First-principles data

| crystal | theory | remark | valence offset (film less substrate) [eV] | conduction offset (film less substrate) [eV] |
|---|---|---|---|---|
| Ia-3 Tm2O3(110) on F-43m InP(110) | r²SCAN+rVV10 with HSE06 band edges | 4f levels left out | -2.02 | 2.24 |